Within hybrid DFT (HSE06), trigonal MgKAsCl₆ (space group P312) (using the KMgSbCl₆ cell parameters) is found to have a calculated band gap of 4.4 eV. orthorhombic Al₃N₂P (space group Imm2) (+0.8% (001) biaxial strain) was studied in hybrid DFT (HSE06), where its calculated band gap equals 0.6 eV.